Computed values

AlPO4 [I-4] by GLLB-SC → harmonic mean of the directional hole effective masses 4.683 mₑ